First-principles data

perovskite LaTmO3
functional: hybrid DFT (HSE06)
V/N: 14.7 Å³/atom